## VWO5 [I4mm, #107], at 6 GPa
LDA results
volume per atom: 15.5 Å³ per atom

## Mo2Ni [Fm-3m, #225]
EAM (force field) results
volume per atom: 17.2 Å³ per atom